Simulation summary

Cu2HgSnS2Se2 (C2), neutral Sn-on-Hg antisite, 32-atom cell, from the pure elements by DFT (LDA) (remark: doubtful: it includes the strain energy of another functional's geometry) -> ΔEf 0.45 eV
Ca3CoIn3Sn2 (P-62m), neutral V_Ca, supercell size: 27 atoms, reference: pure elements by DFT-HSE06 (remark: doubtful: it includes the strain energy of another functional's geometry) -> ΔEf 1.58 eV
Pd14CuBi (Amm2), neutral Cu_Pd (site 1 of 7), supercell size: 32 atoms, reference: pure elements by DFT-r2SCAN -> ΔEf -0.20 eV
Sn4GeSi3 (P1), neutral V_Sn (next to 2 Si and 2 Sn), supercell size: 32 atoms, reference: pure elements by vdW-DF-cx (remark: doubtful: it includes the strain energy of another functional's geometry) -> ΔEf 1.07 eV
Pb7S5Se2 (P-1), neutral Pb vacancy (site 2 of 4), 28-atom cell, from the pure elements by r²SCAN+SOC (remark: doubtful: it includes the strain energy of another functional's geometry) -> ΔEf 2.06 eV
Ge5Si7 (P-4m2), neutral Ge_i, 48-atom cell, Ge-rich growth conditions by DFT-PBEsol -> ΔEf 3.34 eV
In7GaSe8, neutral V_Se (site 1 of 4) in a sheet, supercell size: 32 atoms, reference: pure elements by r²SCAN+D3(BJ)-ATM (remark: doubtful: it includes the strain energy of another functional's geometry) -> ΔEf 2.94 eV
Nb3W4Mo (P4/mmm), neutral V_Nb (site 2 of 2), supercell size: 32 atoms, reference: pure elements by DFT-r2SCAN -> ΔEf 5.15 eV
InGaAsSb (Pmm2), neutral V_As (site 1 of 3), supercell size: 24 atoms, reference: pure elements by r²SCAN+D4 -> ΔEf 2.56 eV
In4GaAl2As7 (R3m), neutral V_Al (site 2 of 2), supercell size: 42 atoms, reference: pure elements by DFT-r2SCAN (remark: doubtful) -> ΔEf 3.84 eV
Rh3Pt13 (Amm2), neutral V_Pt (site 2 of 7), 32-atom cell, Rh-rich growth conditions by DFT (LDA) (remark: doubtful: it includes the strain energy of another functional's geometry) -> ΔEf 1.57 eV
SnGe5Si8 (R3m), neutral V_Ge (site 3 of 5), supercell size: 42 atoms, reference: pure elements by DFT-r2SCAN (remark: doubtful: a label or description may not fit the structure that was computed) -> ΔEf 1.36 eV
GeSi4C4Sn (I-4), neutral V_Si, supercell size: 40 atoms, reference: pure elements by DFT-r2SCAN -> ΔEf 3.87 eV
NaMgSO4F (C2/c), neutral V_F, supercell size: 32 atoms, reference: pure elements by SevenNet-0 (machine-learned potential) -> ΔEf 4.84 eV
Zr3Co2In3 (P31m), neutral N_i, supercell size: 24 atoms, reference: pure elements by DFT-HSE06 (remark: doubtful: it includes the strain energy of another functional's geometry) -> ΔEf -2.13 eV
HgZn7S4Te4 (P3m1), neutral V_Zn (site 4 of 7), supercell size: 48 atoms, reference: pure elements by PBEsol+D3(BJ) (remark: doubtful: it includes the strain energy of another functional's geometry) -> ΔEf 1.57 eV
InSbSe3, neutral Sb_In in a sheet, supercell size: 35 atoms, reference: pure elements by DFT-r2SCAN -> ΔEf 0.93 eV
InCuGa2O4 (C2/m), neutral V_Cu, supercell size: 32 atoms, reference: pure elements by r²SCAN+SOC (remark: doubtful: it includes the strain energy of another functional's geometry) -> ΔEf 0.37 eV
Mg3CdZn3O7 (Cm), neutral O_i, supercell size: 28 atoms, reference: pure elements by DFT (LDA) (remark: doubtful: it includes the strain energy of another functional's geometry) -> ΔEf 0.65 eV
HfPd6In (P4/mmm), neutral In vacancy, 32-atom cell, from the pure elements by r²SCAN+SOC -> ΔEf 3.52 eV
GeSi7 (R3m), neutral Si_Ge (site 1 of 2), 48-atom cell, Ge-rich growth conditions by DFT-PBEsol -> ΔEf -0.06 eV
GeSiC (P1), neutral Si_C (site 4 of 4), supercell size: 48 atoms, reference: pure elements by DFT-HSE06 (remark: doubtful: it includes the strain energy of another functional's geometry) -> ΔEf -0.80 eV
SrB2NbO6 (R-3), neutral B vacancy, 30-atom cell, from the pure elements by DFT-PBEsol -> ΔEf -0.80 eV
Ge5Si9C2 (Pmm2), neutral V_Si (site 6 of 6), supercell size: 32 atoms, reference: pure elements by DFT-PBEsol -> ΔEf 2.56 eV
TaNb4Se2S2 (C2/m), neutral Se vacancy, 27-atom cell, from the pure elements by DFT-HSE06 (remark: doubtful: it includes the strain energy of another functional's geometry) -> ΔEf 3.55 eV
YCo3Cu2 (P6/mmm), neutral V_Cu, supercell size: 36 atoms, reference: pure elements by DFT-HSE06 (remark: doubtful: it includes the strain energy of another functional's geometry) -> ΔEf 0.85 eV
Zr6RhSn (Pm-3), neutral Zr-on-Sn antisite, 32-atom cell, from the pure elements by rVV10 (remark: doubtful: it includes the strain energy of another functional's geometry) -> ΔEf 1.67 eV
CaPb4S5 (I4/m), neutral V_Pb, supercell size: 30 atoms, reference: pure elements by AM05 (remark: doubtful: it includes the strain energy of another functional's geometry) -> ΔEf 2.59 eV
Hg2ZnSeTe2 (P3m1), neutral V_Hg (next to 1 Se and 3 Te), supercell size: 24 atoms, reference: pure elements by DFT-r2SCAN (remark: doubtful) -> ΔEf 1.16 eV
Ga3Al5N7As (Cm), neutral V_Al (site 5 of 5), supercell size: 32 atoms, reference: pure elements by PET-OMat-S (machine-learned potential) -> ΔEf 6.64 eV
Ti2CoCu3Al2 (Pm), neutral Ti_Al (5-fold site), supercell size: 32 atoms, reference: pure elements by DFT-r2SCAN -> ΔEf 0.23 eV
AgCu4Al3 (Pmma), neutral Ag_Al (site 1 of 3), supercell size: 32 atoms, reference: pure elements by MACE-MPA-0 (machine-learned potential) -> ΔEf 0.64 eV